When Sr2PdPtO6 (No. 149) is calculated with DFT-HSE06 (remark: doubtful: it includes the strain energy of another functional's geometry), the mixing energy relative to SrPdO3 and SrPtO3 in the P6322 structure is -1.490 meV atom⁻¹.